cubic tungsten mononitride (Pm-3m, cubic) ((001) biaxial strain, ε∥ = +2%, ε⊥ = 0) was studied in r2SCAN, where its mean density of states in a window of roughly ±0.2 eV centred on EF equals 0.272 states/eV per atom, its intraband plasma frequency ωp (isotropic average) equals 5.312 eV, its ab-plane unscreened plasma frequency equals 5.334 eV, its ħω_p,c equals 5.267 eV, its mean ρ0 × λ over crystal directions equals 12.17 10⁻¹⁶ Ω m² and its in-plane ρλ product equals 12.13 10⁻¹⁶ Ω m².